According to r2SCAN+rVV10, an MFM capacitor at V = 0 (film: Pca21 Hf0.5Zr0.5O2 (111), both electrodes: Ru (0001)) (6 cation planes thick, ordered alloy, hcp Ru strained to fit the film, abrupt single-domain model, polarization counted from cubic fluorite, with 1/2 O added and 1/2 H added for each outermost cation at its top interface, polarized away from the top interface, at the interface that the polarization points away from) (remark: not checked against measurements) has a surface density of contacts between the film's Hf and the electrode's Ru of 8.8 per nm², a smallest interatomic separation between film-side Hf and electrode-side Ru of 3.35 angstrom, an average Hf(film)–Ru(electrode) bond length of 3.67 angstrom, a surface density of contacts between the film's Zr and the electrode's Ru of 4.4 per nm², a smallest interatomic separation between film-side Zr and electrode-side Ru of 3.67 angstrom and an average Zr(film)–Ru(electrode) bond length of 3.68 angstrom.